Calculated properties

| compound | space group | theory | result |
|---|---|---|---|
| Zn7S4TeSe2 | Cm | r2SCAN | formation energy -0.9 eV per atom |
| Ba2Cu3Ga | Pmm2 | PBEsol | lowest optical phonon at the zone centre (negative if imaginary) 64.90 cm⁻¹ |